Relaxed structures from a DFT study of these cases:
- an O vacancy with added NH near the interface of orthorhombic HfO2(100) on amorphous SiO2
- an O vacancy near the interface of orthorhombic HfO2(100) on amorphous SiO2

They can include metastable forms and reference structures, such as a clean host or a free molecule. Learned potentials proposed many of the starting structures, and made any amorphous part.

A periodic cell (HHf50NO173Si37, charge +2), relaxed in r2SCAN:
262
Lattice="11.2608 0 0 0.0512 11.2991 0 0 0 25.829" pbc="T T T"
O 9.623 7.989 0.002
O 11.142 10.245 0.028
O 6.688 1.093 0.143
O 2.85 6.025 0.168
O 4.913 7.659 0.221
O 9.252 1.918 0.316
O 0.311 6.765 0.331
O 7.215 8.849 0.279
O 4.832 4.138 0.434
O 2.432 10.923 0.392
Hf 2.402 1.847 0.931
Hf 9.06 4.122 0.942
Hf 1.069 4.954 0.914
Hf 3.526 9.286 1.057
Hf 11.235 8.589 1.168
Hf 6.786 10.699 1.241
Hf 4.602 5.882 1.267
Hf 10.418 0.622 1.425
Hf 5.87 2.793 1.351
Hf 8.183 7.39 1.4
O 4.214 1.596 1.795
O 10.853 3.698 1.841
O 8.739 10.704 1.757
O 6.535 6.189 1.878
O 1.836 8.421 1.887
O 7.664 3.33 2.424
O 2.015 3.403 2.438
O 5.32 10.063 2.411
O 0.936 1.103 2.454
O 8.846 5.595 2.581
O 9.885 7.912 2.551
O 6.462 1.023 2.727
O 3.231 5.579 2.666
O 4.141 7.901 2.661
O 10.993 10.198 2.664
O 0.718 6.109 2.957
O 7.474 8.612 3.025
O 3.011 10.682 3.044
O 9.758 1.62 3.129
O 5.288 3.975 3.057
Hf 4.589 0.515 3.592
Hf 0.254 2.85 3.595
Hf 7.016 5.101 3.628
Hf 2.397 7.301 3.589
Hf 9.226 9.675 3.685
Hf 7.909 1.825 4.002
Hf 3.412 4.059 3.994
Hf 10.259 6.282 3.994
Hf 5.622 8.565 3.962
Hf 1.251 10.851 3.963
O 3.479 1.957 4.485
O 10.283 4.225 4.525
O 5.791 6.496 4.5
O 1.234 8.755 4.495
O 8.052 11.061 4.538
O 0.5 1.298 5.026
O 5.035 10.326 5.041
O 7.256 3.57 5.062
O 2.723 5.808 5.104
O 9.52 8.086 5.051
O 1.661 3.537 5.218
O 8.412 5.819 5.215
O 10.647 10.356 5.232
O 6.136 1.31 5.318
O 3.93 8.056 5.283
O 4.638 4.253 5.741
O 0.145 6.514 5.736
O 6.907 8.8 5.724
O 2.428 11.041 5.749
O 9.092 2.032 5.776
Hf 4.54 6.314 6.249
Hf 0.06 8.614 6.218
Hf 2.3 1.798 6.26
Hf 9.048 4.083 6.273
Hf 6.826 10.871 6.255
Hf 10.318 0.649 6.567
Hf 5.827 2.876 6.649
Hf 1.337 5.106 6.612
Hf 8.097 7.404 6.561
Hf 3.631 9.647 6.611
O 1.898 8.495 7.096
O 4.104 1.744 7.237
O 10.874 3.952 7.161
O 6.359 6.275 7.166
O 8.631 10.801 7.185
O 0.815 1.158 7.589
O 7.578 3.463 7.725
O 3.115 5.658 7.667
O 9.863 7.949 7.658
O 5.411 10.217 7.679
O 8.715 5.684 7.839
O 11.003 10.199 7.762
O 1.98 3.388 7.925
O 4.21 8.003 7.944
O 6.495 1.164 7.961
O 0.723 6.2 8.348
O 9.728 1.747 8.438
O 5.223 3.986 8.438
O 7.536 8.54 8.367
O 3.066 10.791 8.386
Hf 2.417 7.37 8.797
Hf 9.239 9.728 8.841
Hf 0.169 2.899 8.914
Hf 6.858 5.243 8.909
Hf 4.719 0.628 8.959
Hf 1.202 10.849 9.085
Hf 10.139 6.412 9.168
Hf 5.759 8.694 9.217
Hf 7.888 1.94 9.309
Hf 3.407 4.022 9.335
O 1.114 8.748 9.531
O 5.571 6.688 9.742
O 10.255 4.346 9.83
O 3.521 1.95 10.022
O 8.25 11.214 9.97
O 0.626 1.26 10.096
O 2.719 5.792 10.239
O 9.596 8.178 10.312
O 5.034 10.362 10.333
O 10.695 10.355 10.306
O 7.26 3.708 10.391
O 8.341 5.973 10.376
O 6.14 1.43 10.58
O 1.589 3.531 10.618
O 3.405 8.204 10.671
O 11.274 6.552 11.011
O 6.957 8.924 10.96
O 4.635 4.341 11.065
O 2.154 10.81 11.099
O 9.084 2.189 11.163
Hf 0.268 8.636 11.322
Hf 2.145 1.551 11.497
Hf 9.003 4.246 11.473
Hf 4.351 6.419 11.518
Hf 9.926 0.397 11.622
Hf 6.755 10.941 11.645
Hf 1.274 5.255 11.8
Hf 8.168 7.529 11.781
N 2.33 8.014 11.784
Hf 5.879 3.06 12.066
O 6.35 6.353 12.136
Hf 3.501 9.735 12.284
O 10.825 3.982 12.516
O 0.231 1.414 12.606
O 8.475 10.969 12.586
O 10.961 10.122 12.825
O 3.53 0.753 12.866
O 3.065 5.601 12.913
O 8.781 5.783 12.962
O 10.065 7.91 13.032
O 6.145 1.282 13.078
O 1.871 3.166 13.235
O 7.439 3.801 13.188
O 4.658 7.755 13.178
O 5.343 10.33 13.163
Si 0.24 2.815 13.398
H 10.313 7.031 13.403
O 7.373 8.204 13.53
O 4.476 3.278 13.556
Si 6.13 7.21 13.569
O 0.815 6.011 13.689
Si 4.892 0.516 13.783
Si 7.811 5.12 14.132
Si 10.432 9.227 14.066
O 2.693 9.766 14.081
Si 2.292 6.048 14.341
Si 3.111 3.417 14.38
O 6.485 5.981 14.605
O 0.437 8.632 14.822
O 10.98 2.639 14.865
O 9.279 9.577 15.117
O 2.732 4.755 15.208
O 2.654 7.36 15.19
Si 2.004 8.848 15.195
O 4.824 0.686 15.393
O 2.832 2.227 15.443
O 8.721 4.946 15.443
O 0.399 0.245 15.954
Si 11.02 1.708 16.196
Si 4.099 1.808 16.363
O 9.533 7.312 16.363
O 4.985 3.179 16.498
O 9.47 1.492 16.593
Si 9.256 8.898 16.629
Si 9.413 5.731 16.701
O 1.926 9.509 16.675
O 10.807 4.973 17.016
Si 0.663 10.425 17.141
O 7.451 3.07 17.208
O 0.548 2.575 17.306
O 7.838 9.118 17.415
O 10.538 9.579 17.369
Si 6.008 3.599 17.693
Si 8.625 2.154 17.806
O 3.691 1.36 17.862
Si 11.046 3.769 18.099
O 6.091 5.171 18.096
O 8.625 5.568 18.076
O 1.004 11.242 18.488
O 9.665 3.085 18.641
O 7.943 0.975 18.661
Si 7.088 8.897 18.884
O 5.551 2.769 18.997
Si 7.327 5.798 18.982
O 5.469 9.04 19.147
Si 4.267 1.847 19.325
O 0.656 4.286 19.326
O 7.322 7.366 19.288
O 1.238 6.877 19.66
O 10.009 0.001 19.882
Si 8.423 0.102 19.931
O 7.802 9.937 19.892
Si 0.341 10.925 19.935
O 4.761 0.552 20.124
O 0.506 9.344 20.1
Si 1.142 5.41 20.349
O 3.064 8.705 20.344
O 3.29 2.653 20.355
O 7.463 5.036 20.39
Si 1.532 8.206 20.548
Si 4.671 8.763 20.561
O 2.616 5.092 20.898
O 0.964 0.464 21.12
O 5.073 4.36 21.157
O 8.036 0.89 21.262
O 5.167 7.41 21.309
Si 3.565 3.904 21.391
O 0.164 5.492 21.644
Si 4.699 0.165 21.7
Si 6.571 4.606 21.667
O 5.04 9.888 21.672
O 1.102 7.896 22.085
O 7.202 3.249 22.248
O 3.266 0.45 22.329
Si 7.252 1.655 22.412
Si 1.694 0.672 22.528
O 5.774 1.02 22.548
O 6.478 5.758 22.81
Si 0.441 6.591 22.806
Si 5.444 7.007 22.857
O 3.392 3.674 22.997
O 1.4 2.145 23.133
O 4.062 6.686 23.628
O 1.244 10.891 23.645
O 10.34 6.765 23.655
O 6.154 8.206 23.721
O 8.105 1.41 23.774
O 1.583 6.171 23.861
Si 2.527 2.855 24.096
Si 2.794 6.945 24.63
O 3.323 1.746 24.948
O 2.617 8.475 25.141
Si 10.122 6.438 25.238
Si 5.852 8.682 25.214
Si 1.136 11.078 25.225
Si 7.893 1.932 25.255
O 1.876 3.58 25.463
O 10.614 4.78 25.49
O 7.396 3.431 25.619
O 5.18 10.108 25.607
O 0.58 1.247 25.757
O 8.579 5.895 25.805

A periodic cell (HHf50NO173Si37, charge +2), relaxed in r2SCAN:
262
Lattice="11.2608 0 0 0.0512 11.2991 0 0 0 25.829" pbc="T T T"
O 9.629 7.996 0.009
O 11.152 10.249 0.031
O 6.697 1.097 0.142
O 2.853 6.03 0.179
O 4.919 7.662 0.219
O 9.26 1.925 0.322
O 0.316 6.771 0.338
O 7.222 8.853 0.28
O 4.834 4.141 0.442
O 2.44 10.929 0.391
Hf 2.409 1.853 0.932
Hf 9.068 4.128 0.948
Hf 1.073 4.958 0.92
Hf 3.534 9.295 1.061
Hf 11.245 8.595 1.174
Hf 6.798 10.705 1.242
Hf 4.611 5.89 1.272
Hf 10.427 0.624 1.428
Hf 5.879 2.799 1.357
Hf 8.191 7.396 1.404
O 4.223 1.597 1.792
O 10.861 3.702 1.847
O 8.75 10.707 1.758
O 6.546 6.189 1.879
O 1.843 8.435 1.9
O 7.676 3.334 2.429
O 2.024 3.412 2.436
O 5.33 10.072 2.414
O 0.949 1.105 2.455
O 8.859 5.601 2.583
O 9.895 7.916 2.554
O 6.475 1.029 2.726
O 3.251 5.587 2.683
O 4.153 7.906 2.65
O 11.001 10.203 2.676
O 0.733 6.115 2.962
O 7.483 8.619 3.025
O 3.023 10.685 3.047
O 9.771 1.623 3.13
O 5.301 3.972 3.065
Hf 4.6 0.524 3.593
Hf 0.27 2.852 3.596
Hf 7.029 5.106 3.632
Hf 2.414 7.31 3.596
Hf 9.236 9.675 3.695
Hf 7.924 1.824 4.004
Hf 3.423 4.066 4.004
Hf 10.273 6.292 3.998
Hf 5.628 8.572 3.958
Hf 1.265 10.849 3.97
O 3.48 1.962 4.48
O 10.304 4.228 4.527
O 5.798 6.507 4.491
O 1.251 8.757 4.519
O 8.06 11.062 4.542
O 0.512 1.299 5.031
O 5.043 10.333 5.046
O 7.277 3.57 5.063
O 2.736 5.818 5.122
O 9.531 8.089 5.051
O 1.669 3.548 5.224
O 8.431 5.82 5.207
O 6.142 1.313 5.309
O 3.92 8.067 5.261
O 10.665 10.353 5.256
O 4.647 4.256 5.739
O 0.161 6.518 5.745
O 6.908 8.802 5.719
O 2.443 11.046 5.747
O 9.123 2.03 5.774
Hf 0.072 8.61 6.24
Hf 2.3 1.803 6.255
Hf 9.079 4.087 6.263
Hf 4.557 6.331 6.252
Hf 6.823 10.87 6.256
Hf 10.328 0.641 6.582
Hf 5.848 2.889 6.635
Hf 1.362 5.124 6.632
Hf 8.093 7.405 6.563
Hf 3.642 9.651 6.607
O 6.401 6.213 7.117
O 4.112 1.748 7.217
O 10.897 3.965 7.182
O 1.899 8.548 7.168
O 8.634 10.8 7.174
O 0.831 1.145 7.6
O 9.859 7.947 7.64
O 7.618 3.444 7.71
O 3.145 5.649 7.686
O 5.412 10.216 7.707
O 8.772 5.675 7.831
O 10.996 10.175 7.814
O 6.504 1.168 7.938
O 1.992 3.385 7.926
O 4.261 7.954 7.863
O 9.747 1.747 8.442
O 5.254 3.957 8.432
O 0.767 6.259 8.357
O 7.503 8.513 8.363
O 3.078 10.797 8.383
Hf 9.181 9.711 8.835
Hf 4.726 0.667 8.92
Hf 0.187 2.896 8.918
Hf 6.935 5.216 8.874
Hf 2.482 7.404 8.851
Hf 1.218 10.827 9.101
Hf 10.179 6.425 9.169
Hf 7.902 1.93 9.296
Hf 3.429 4.051 9.307
Hf 5.689 8.668 9.264
O 5.681 6.603 9.69
O 1.261 8.762 9.747
O 10.355 4.389 9.878
O 8.191 11.198 9.939
O 3.543 1.968 10.001
O 0.619 1.25 10.12
O 2.734 5.819 10.24
O 9.583 8.159 10.238
O 10.65 10.379 10.341
O 7.281 3.707 10.377
O 8.395 5.959 10.373
O 5.009 10.443 10.369
O 3.856 8.182 10.544
O 6.165 1.446 10.573
O 1.619 3.521 10.602
O 6.939 8.942 10.968
O 2.238 10.88 11.028
O 9.097 2.193 11.136
O 4.638 4.306 11.06
O 0.129 6.656 11.057
Hf 4.466 6.373 11.431
Hf 0.063 8.734 11.411
Hf 2.173 1.593 11.48
Hf 8.999 4.261 11.48
Hf 6.813 10.955 11.632
Hf 9.996 0.461 11.674
Hf 1.181 5.193 11.796
Hf 8.169 7.521 11.814
Hf 3.663 9.768 11.94
Hf 5.921 3.035 12.034
O 6.376 6.298 12.144
O 10.81 3.922 12.478
O 0.301 1.442 12.643
N 1.961 8.598 12.606
O 8.5 11.046 12.594
O 2.907 5.871 12.784
H 2.405 7.707 12.818
O 9.815 8.179 12.826
O 3.504 0.723 12.874
O 10.973 10.263 12.946
O 8.78 5.77 12.957
O 6.133 1.249 13.066
O 5.295 10.296 13.133
O 1.91 3.195 13.234
O 7.471 3.765 13.183
O 4.62 7.671 13.164
Si 0.276 2.846 13.426
O 4.501 3.249 13.501
O 7.289 8.19 13.546
Si 6.094 7.153 13.579
O 2.34 9.472 13.739
Si 4.876 0.485 13.76
O 0.755 5.695 13.787
Si 10.216 9.248 13.995
Si 7.83 5.103 14.128
Si 2.226 5.962 14.331
Si 3.172 3.375 14.361
O 6.474 5.921 14.603
O 0.159 8.53 14.816
O 10.98 2.708 14.879
O 2.946 4.771 15.128
Si 1.708 8.72 15.131
O 9.13 9.625 15.118
O 2.465 7.306 15.185
O 4.795 0.644 15.376
O 2.837 2.218 15.438
O 8.726 4.945 15.449
O 0.364 0.318 15.935
Si 10.991 1.774 16.204
Si 4.1 1.777 16.362
O 9.445 7.347 16.404
O 4.988 3.146 16.482
O 1.842 9.568 16.484
O 9.445 1.547 16.598
Si 9.179 8.938 16.614
Si 9.383 5.76 16.705
O 10.789 5.028 17.052
Si 0.603 10.47 17.083
O 7.433 3.097 17.224
O 0.527 2.62 17.322
O 10.489 9.624 17.324
O 7.782 9.179 17.43
Si 5.982 3.609 17.688
Si 8.606 2.187 17.827
O 3.686 1.338 17.861
Si 11.021 3.812 18.122
O 6.042 5.183 18.09
O 8.58 5.56 18.069
O 1.021 11.207 18.453
O 7.932 1 18.675
O 9.648 3.114 18.665
Si 7.063 8.926 18.898
O 5.522 2.78 18.99
Si 7.287 5.814 18.969
O 5.449 9.077 19.174
Si 4.251 1.846 19.326
O 0.648 4.302 19.345
O 7.288 7.384 19.268
O 1.244 6.888 19.67
O 10.02 0.024 19.84
Si 8.432 0.114 19.932
O 7.803 9.951 19.909
Si 0.346 10.922 19.909
O 4.761 0.561 20.132
O 0.482 9.341 20.09
O 3.268 2.654 20.347
O 7.43 5.056 20.378
Si 1.145 5.424 20.363
O 3.047 8.735 20.362
Si 1.52 8.221 20.559
Si 4.655 8.785 20.584
O 2.621 5.1 20.898
O 0.983 0.45 21.097
O 5.067 4.337 21.167
O 8.07 0.895 21.275
O 5.151 7.424 21.318
Si 3.553 3.899 21.391
Si 4.703 0.184 21.712
Si 6.564 4.609 21.664
O 0.169 5.505 21.657
O 5.026 9.904 21.7
O 1.089 7.915 22.095
O 7.222 3.26 22.235
O 3.27 0.486 22.335
Si 7.272 1.667 22.411
Si 1.691 0.676 22.519
O 5.792 1.036 22.544
O 6.468 5.761 22.805
Si 0.44 6.606 22.818
Si 5.439 7.013 22.862
O 3.372 3.674 22.994
O 1.38 2.147 23.126
O 4.061 6.691 23.637
O 1.249 10.895 23.64
O 10.338 6.775 23.664
O 6.158 8.209 23.722
O 8.118 1.427 23.777
O 1.584 6.186 23.869
Si 2.508 2.854 24.093
Si 2.796 6.951 24.641
O 3.31 1.747 24.94
Si 10.125 6.445 25.247
O 2.618 8.481 25.151
Si 5.859 8.686 25.216
Si 1.144 11.083 25.223
Si 7.902 1.94 25.26
O 1.871 3.585 25.462
O 10.619 4.787 25.495
O 7.402 3.438 25.626
O 5.187 10.112 25.609
O 0.585 1.251 25.757
O 8.584 5.902 25.809

A periodic cell (HHf50NO173Si37, charge +3, net moment 1 μB), relaxed in r2SCAN:
262
Lattice="11.2608 0 0 0.0512 11.2991 0 0 0 25.829" pbc="T T T"
O 11.127 10.232 0.027
O 6.687 1.099 0.145
O 2.797 6.009 0.056
O 4.688 7.786 0.222
O 9.247 1.917 0.307
O 0.3 6.751 0.297
O 7.116 8.825 0.296
O 4.821 4.191 0.435
O 2.419 10.856 0.357
Hf 2.399 1.842 0.949
Hf 9.039 4.121 0.939
Hf 1.028 4.933 0.93
Hf 4.564 5.961 1.216
Hf 11.248 8.571 1.161
Hf 5.852 2.821 1.338
Hf 3.617 9.506 1.348
Hf 6.812 10.727 1.254
Hf 10.421 0.615 1.418
Hf 8.166 7.401 1.39
O 8.752 10.691 1.738
O 4.22 1.587 1.806
O 10.835 3.698 1.849
O 6.487 6.224 1.849
O 1.914 8.419 1.762
O 7.657 3.336 2.412
O 1.999 3.405 2.438
O 0.951 1.089 2.456
O 9.886 7.913 2.539
O 5.357 10.095 2.474
O 3.209 5.589 2.592
O 8.814 5.613 2.574
O 6.483 1.038 2.72
O 4.153 7.928 2.738
O 11.007 10.189 2.665
O 0.706 6.142 2.921
O 7.486 8.616 3.034
O 3.041 10.688 3.037
O 9.768 1.612 3.116
O 5.289 3.959 3.061
Hf 0.256 2.849 3.603
Hf 7.005 5.106 3.62
Hf 2.387 7.292 3.589
Hf 4.657 0.572 3.659
Hf 9.237 9.667 3.694
Hf 7.935 1.83 3.999
Hf 3.413 4.076 3.972
Hf 10.242 6.299 3.99
Hf 5.657 8.559 4.021
Hf 1.244 10.861 3.986
O 3.472 1.978 4.469
O 10.296 4.236 4.51
O 5.809 6.503 4.496
O 1.26 8.761 4.475
O 8.064 11.063 4.538
O 0.502 1.3 5.025
O 7.274 3.575 5.045
O 9.529 8.093 5.048
O 2.741 5.817 5.058
O 5.041 10.335 5.061
O 1.661 3.552 5.205
O 8.433 5.824 5.214
O 10.684 10.35 5.247
O 6.127 1.309 5.283
O 3.948 8.055 5.321
O 4.644 4.254 5.707
O 0.174 6.532 5.703
O 6.923 8.808 5.741
O 2.454 11.049 5.726
O 9.12 2.031 5.758
Hf 0.069 8.607 6.24
Hf 2.296 1.809 6.255
Hf 9.071 4.09 6.264
Hf 4.568 6.311 6.264
Hf 6.831 10.873 6.278
Hf 10.31 0.635 6.59
Hf 5.848 2.895 6.622
Hf 1.346 5.127 6.605
Hf 8.097 7.405 6.592
Hf 3.64 9.65 6.627
O 6.41 6.222 7.121
O 4.114 1.762 7.204
O 10.889 3.974 7.162
O 1.891 8.546 7.15
O 8.638 10.791 7.181
O 0.822 1.139 7.58
O 3.123 5.646 7.617
O 9.867 7.943 7.643
O 7.625 3.435 7.693
O 5.415 10.205 7.704
O 10.986 10.168 7.82
O 6.504 1.167 7.922
O 1.98 3.377 7.889
O 8.777 5.676 7.855
O 4.245 7.957 7.925
O 0.75 6.269 8.333
O 9.743 1.75 8.415
O 5.27 3.984 8.372
O 7.506 8.513 8.393
O 3.068 10.805 8.371
Hf 2.458 7.393 8.842
Hf 4.729 0.645 8.918
Hf 0.18 2.899 8.9
Hf 6.965 5.199 8.878
Hf 9.189 9.694 8.881
Hf 1.2 10.84 9.095
Hf 3.452 4.008 9.244
Hf 10.175 6.453 9.206
Hf 7.913 1.902 9.299
Hf 5.686 8.663 9.302
O 5.736 6.588 9.697
O 1.301 8.77 9.765
O 10.394 4.406 9.891
O 8.179 11.178 9.944
O 3.537 1.957 9.96
O 0.601 1.269 10.096
O 2.772 5.779 10.13
O 9.573 8.155 10.269
O 5.011 10.434 10.344
O 7.323 3.685 10.361
O 8.398 5.955 10.425
O 10.673 10.366 10.376
O 6.172 1.436 10.576
O 1.628 3.52 10.559
O 3.931 8.141 10.646
O 4.703 4.249 10.96
O 6.918 8.906 11.047
O 2.191 10.922 10.996
O 9.16 2.19 11.108
O 0.156 6.665 11.052
Hf 4.511 6.28 11.38
Hf 2.169 1.619 11.459
Hf 9.037 4.244 11.476
Hf 0.152 8.721 11.479
Hf 9.999 0.442 11.702
Hf 1.228 5.179 11.718
Hf 6.761 10.927 11.657
Hf 8.128 7.495 11.905
Hf 3.507 9.763 11.944
Hf 5.962 3 12.038
O 6.342 6.204 12.226
O 0.318 1.502 12.62
O 10.863 4.037 12.551
O 2.96 5.705 12.559
N 2.015 8.511 12.646
O 8.468 11.051 12.586
O 3.446 0.765 12.857
O 9.8 8.178 12.861
O 8.803 5.727 12.992
O 10.961 10.278 12.987
O 6.072 1.191 13.066
O 5.175 10.243 13.142
O 1.926 3.313 13.227
O 7.607 3.638 13.175
Si 0.322 2.888 13.433
O 4.537 3.278 13.431
O 4.478 7.082 13.645
O 7.146 8.026 13.665
O 2.287 9.597 13.736
Si 4.786 0.456 13.758
O 1.111 5.973 13.781
Si 6.082 6.85 13.764
Si 10.227 9.244 14.028
Si 2.837 6.358 14.124
Si 7.971 4.934 14.173
Si 3.233 3.559 14.312
H 0.391 6.36 14.291
O 6.593 5.633 14.71
O 0.179 8.511 14.832
O 10.993 2.729 14.867
O 3.23 5.014 14.969
Si 1.741 8.814 15.118
O 9.117 9.608 15.127
O 2.579 7.473 15.277
O 4.666 0.687 15.361
O 2.838 2.451 15.423
O 8.926 4.853 15.459
O 0.297 0.322 15.943
Si 10.969 1.794 16.19
Si 4.052 1.877 16.338
O 9.449 7.324 16.383
O 5.037 3.172 16.469
O 1.816 9.644 16.49
O 9.418 1.621 16.576
Si 9.168 8.916 16.62
Si 9.429 5.747 16.742
O 10.849 5.076 17.135
Si 0.561 10.485 17.1
O 0.538 2.614 17.297
O 7.45 3.161 17.281
O 10.461 9.61 17.342
O 7.765 9.149 17.419
Si 5.98 3.644 17.707
O 3.608 1.454 17.836
Si 8.622 2.232 17.846
Si 11.076 3.801 18.131
O 6.024 5.218 18.112
O 8.565 5.567 18.064
O 0.968 11.195 18.486
O 7.958 1.021 18.667
O 9.693 3.13 18.683
Si 7.043 8.926 18.886
O 5.494 2.809 18.999
Si 7.282 5.832 18.977
O 5.423 9.062 19.134
Si 4.2 1.897 19.309
O 0.774 4.242 19.319
O 7.299 7.398 19.296
O 1.275 6.881 19.653
Si 8.406 0.123 19.931
O 7.742 9.979 19.892
Si 0.319 10.9 19.947
O 10.038 11.269 19.898
O 4.672 0.575 20.084
O 0.483 9.326 20.19
Si 1.142 5.412 20.331
O 3.259 2.7 20.376
O 7.431 5.059 20.379
O 3.044 8.738 20.395
Si 1.533 8.189 20.584
Si 4.655 8.804 20.559
O 2.562 5.116 21.021
O 0.955 0.472 21.107
O 5.048 4.408 21.201
O 8.034 0.928 21.257
O 5.167 7.451 21.298
Si 3.547 3.924 21.434
O 11.279 5.5 21.508
Si 4.673 0.205 21.665
Si 6.564 4.64 21.67
O 5.048 9.934 21.655
O 1.138 7.79 22.125
O 3.25 0.456 22.339
O 7.202 3.29 22.259
Si 7.237 1.693 22.394
Si 1.677 0.671 22.519
O 5.745 1.085 22.492
Si 0.36 6.483 22.741
O 6.504 5.812 22.805
Si 5.43 7.021 22.83
O 3.409 3.641 23.038
O 1.383 2.136 23.152
O 4.024 6.582 23.52
O 10.313 6.732 23.644
O 1.232 10.878 23.636
O 1.5 5.837 23.705
O 8.073 1.419 23.764
O 6.005 8.239 23.761
Si 2.517 2.829 24.115
Si 2.69 6.667 24.408
O 2.267 8.235 24.805
O 3.313 1.722 24.972
Si 7.886 1.938 25.246
Si 10.099 6.431 25.232
Si 1.117 11.065 25.216
Si 5.729 8.735 25.252
O 1.873 3.556 25.495
O 10.59 4.768 25.494
O 7.382 3.436 25.613
O 5.131 10.185 25.694
O 0.583 1.233 25.764
O 8.561 5.898 25.803
O 9.612 7.992 25.826
